DFT results

## CoNi4Al5 [P3m1], at 8 GPa
DFT (LDA) results
density of electronic states g(E) within roughly 0.2 eV on either side of the Fermi level: 0.695 states/eV per atom
spin polarisation near the Fermi level: -19.50 %
highest spin magnetic moment among all atomic sites: 0.809 μB

## normal spinel MgAl$_2$O$_4$, -1.5% (110) biaxial strain, out-of-plane dimension fixed
DFT (PBEsol) results
reciprocal of the direction-averaged inverse hole effective mass: 2.064 m_e
strain energy: 6.815 meV atom⁻¹
avg. in-plane stress (+ = tension): -7.399 GPa

## Sr$_2$MgCl$_6$ [C2/m, #12]
DFT (PBEsol) results
theoretical smallest direct gap: 4.251 eV

## TiAuF6 [Fm-3m]
DFT (PBEsol) results
E$_f$: -2.3 eV/atom

## TlPVO$_4$ [C2/c, #15]
PBE+U results
highest spin magnetic moment among all atomic sites: 2.700 μB

## LiCrS$_2$ [P$\bar{3}$m1, #164]
DFT (LDA) results
remark: not the ground state; doubtful: it includes the strain energy of another functional's geometry
E$_f$: -1.1 eV/atom

## TaCrIr$_6$ [P4/mmm, #123]
OFR2 results
theoretical VBM–CBM gap: 0.0 eV

## Al$_2$Co$_5$Ni [I4/mmm, #139]
DFT (r2SCAN) results
magnetization M: 0.9 Bohr magnetons per atom

## AgY$_3$As$_2$Te$_2$ [P$\bar{4}$m2, #115]
DFT (PBEsol) results
remark: doubtful: it relaxed to a cell whose proportions differ from the given one's by over 8%
CBM effective mass: 0.67 m_e

## Fe2IrRh3Pt3 [Cm], +1.5% biaxial strain in the (010) plane
DFT (PBEsol) results
remark: not the ground state
maximum first-shell Rh–neighbour separation r$_{max}$: 2.775 angstrom
out-of-plane strain normal to (010): -1.707 %

## NaLi$_2$YP$_2$ [P$\bar{3}$m1, #164]
MACE-MPA-0 (machine-learned potential) results
remark: without LO-TO splitting
ω$_{max}$(Γ): 441 1/cm

## hcp Cd, under 4.5 GPa
DFT (r2SCAN) results
remark: doubtful
avg. Fermi velocity v$_F$: 13.03 10⁵ m/s

## Co$_2$Ge$_3$Si [Aem2, #39]
DFT (PBEsol) results
E$_f$: -0.3 eV/atom

## NbPtSe$_2$Te$_2$ [P$\bar{3}$m1, #164]
vdW-DF-cx results
remark: doubtful: it includes the strain energy of another functional's geometry
E$_f$: -0.4 eV/atom

## BaMg$_2$P$_2$O$_8$ [P$\bar{3}$, #147], -2% (0001) biaxial strain
DFT (r2SCAN) results
CBM effective mass: 0.52 m_e

## TlRbLa2O4 [P-6m2]
G0W0+BSE results
remark: doubtful
lowest direct exciton binding energy: 0.563 eV
lowest bright exciton energy: 2.518 eV

## LiOsF6 [R-3]
DFT (LDA) results
highest spin magnetic moment among all atomic sites: 2.119 μB

## Cu$_2$MgI$_4$ [Cmmm, #65]
DFT (PBEsol) results
volume: 27 Å³ per atom

## alpha-Li$_3$N
mBJ results
median photon energy of the optical transitions: 4.967 eV

## BaSrCrSnO$_6$ [F$\bar{4}$3m, #216]
GAM results
E$_f$: -1.9 eV/atom

## BaMgAg2P2O8 [P-3]
SevenNet-0 (machine-learned potential) results
remark: without LO-TO splitting
ω$_{max}$(Γ): 1059 1/cm

## CsRbHg4As2 [Pmm2]
MACE-MPA-0 (machine-learned potential) results
volume: 35 Å³ per atom

## Fe3Co4Pd [Pm]
DFT (LDA) results
magnetization M: 1.8 Bohr magnetons per atom

## MnIn$_2$SnO$_6$ [R3, #146]
TPSS results
magnetization M: 0.5 Bohr magnetons per atom